Calculated properties

- normal spinel MgAl₂O₄, Bᵢ: DD-RSH-CAM (remark: a lower state may be missing; the host's gap may be too wide; this method missed its lab check) transition level above valence band (-1/-2) 8.37 eV, transition level below conduction band (-1/-2) 0.87 eV, transition level above valence band (-2/-3) 8.65 eV, transition level below conduction band (-2/-3) 0.59 eV
- CuAu-I ordered InGaAs₂, (V_As–V_In) defect complex, ordered alloy, lowest-energy configuration for each charge state: DFT-r2SCAN (remark: not checked against measurements) transition level above valence band (+1/0) 0.00 eV, pressure coefficient of the transition level's height above the valence band (+1/0) -11 meV/GPa, pressure coefficient of the transition level's depth below the conduction band (+1/0) 107 meV/GPa
- ZnTe (space group F-43m), W_Zn: DD-RSH-CAM (remark: spin-orbit coupling matters here, and is left out; less sure for a partly filled d or f shell) transition level above valence band (+2/+1) 0.60 eV, transition level below conduction band (+2/+1) 2.21 eV, transition level above valence band (+1/0) 1.26 eV, transition level below conduction band (+1/0) 1.55 eV, transition level above valence band (0/-1) 2.07 eV, transition level below conduction band (0/-1) 0.73 eV
- interstitially incorporated Cu in amorphous Sc₂O₃, most stable site in each amorphous cell, cell-averaged: r2SCAN+rVV10 on r2SCAN geometries (remark: not checked against measurements; a learned potential made the glass) transition level above valence band (+2/+1) 1.53 eV, transition level above valence band (+1/-1) 3.43 eV
- wurtzite InN (space group P6₃mc), Pᵢ: DD-RSH-CAM + a hydrogenic model with r2SCAN's band mass (remark: an unsure finite-size correction; a lower state may be missing; this method missed its lab check) transition level above valence band (+1/0) 0.68 eV, transition level below conduction band (+1/0) 0.00 eV
- 3C-SiC, Er on C's site: G₀W₀@r2SCAN + r2SCAN relaxation energies (remark: an unsure finite-size correction; not converged with the cell's size; not checked against measurements; 4f levels left out) transition level above valence band (+4/+3) 0.25 eV, transition level above valence band (+3/+2) 1.11 eV
- Zn on W's site in free-standing monolayer 2H-WSe2: rev-vdW-DF2 (remark: such values missed their lab check) transition level above valence band (+1/0) 0.00 eV, transition level below conduction band (+1/0) 1.60 eV, transition level relative to the vacuum level (+1/0) -5.31 eV, transition level above valence band (0/-1) 0.81 eV, transition level below conduction band (0/-1) 0.79 eV, transition level relative to the vacuum level (0/-1) -4.50 eV
- t-ZrO₂, Mo_Zr: DD-RSH-CAM (remark: less sure for a partly filled d or f shell) transition level above valence band (+2/+1) 3.20 eV, transition level below conduction band (+2/+1) 3.47 eV, transition level above valence band (+1/0) 3.49 eV, transition level below conduction band (+1/0) 3.17 eV
- beta-Si₃N₄ (space group P6₃/m), (C_Si–Hᵢ) defect complex, ground-state configuration in each charge state: DFT-HSE06 (remark: not checked against measurements) transition level above valence band (-1/-3) 4.56 eV, pressure coefficient of the transition level's height above the valence band (-1/-3) 26 meV/GPa, pressure coefficient of the transition level's depth below the conduction band (-1/-3) -12 meV/GPa
- a vacancy of S beside a vacancy of S in the same plane in free-standing monolayer GeS (puckered): DFT-HSE06 (remark: such values missed their lab check) transition level above valence band (+2/+1) -0.23 eV, transition level below conduction band (+2/+1) 2.68 eV, transition level relative to the vacuum level (+2/+1) -5.82 eV
- YAl₃N₄ (space group Cm), Fe_Al, ordered alloy, Wyckoff position 2a, coordinated by 4 N at an average distance of 1.96 Å: DFT-HSE06 (remark: less sure for a partly filled d or f shell; the host's gap may be too narrow; this method missed its lab check) transition level above valence band (0/-1) 2.31 eV, transition level below conduction band (0/-1) 1.43 eV
- monoclinic HfO2 (space group P21/c), interstitial C, net spin 0 μB at charge +2 and 1 μB at charge +1: DFT-HSE06 transition level above valence band (+2/+1) 3.57 eV, transition level below conduction band (+2/+1) 2.15 eV
- InAl₇N₈ (space group Cm), Asᵢ, alloy with an ordered atomic arrangement: r2SCAN with HSE06 band edges (remark: a lower state may be missing; not converged with the cell's size; the host's gap may be too narrow) transition level above valence band (0/-1) 3.14 eV, transition level below conduction band (0/-1) 1.39 eV
- substitutional C on the Cl site in freestanding BiOCl monolayer: r2SCAN+rVV10 (remark: the same atoms are lower as another defect; one charge is never the lowest in HSE06 (negative U); such values missed their lab check) transition level above valence band (0/-1) 1.89 eV, transition level below conduction band (0/-1) 1.31 eV, transition level relative to the vacuum level (0/-1) -5.82 eV
- cubic SrTiO3 (space group Pm-3m), interstitial B: r2SCAN with HSE06 band edges + a hydrogenic model with r2SCAN's band mass (remark: a lower state may be missing; the host's gap is unsure) transition level above valence band (+3/+2) 3.32 eV, transition level below conduction band (+3/+2) 0.01 eV, transition level above valence band (+2/+1) 3.33 eV, transition level below conduction band (+2/+1) 0.00 eV, transition level above valence band (+1/0) 3.33 eV, transition level below conduction band (+1/0) 0.00 eV
- W on S's site in free-standing monolayer 2H-MoS2: r2SCAN+rVV10 (remark: such values missed their lab check) transition level above valence band (+2/+1) -0.57 eV, transition level below conduction band (+2/+1) 2.34 eV, transition level relative to the vacuum level (+2/+1) -6.73 eV, transition level above valence band (+1/0) 0.77 eV, transition level below conduction band (+1/0) 1.00 eV, transition level relative to the vacuum level (+1/0) -5.39 eV